First-principles data

* ordered Mg0.6Hg0.4Se [R3m, #160]: SevenNet-l3i5 (machine-learned potential) shear modulus (VRH average) 15.59 GPa, isotropic Young's modulus in the Voigt–Reuss–Hill (VRH) scheme 41.73 GPa, elastic modulus C11 68.98 GPa, elastic modulus C12 33.47 GPa, elastic modulus C13 28.13 GPa, elastic modulus C33 70.82 GPa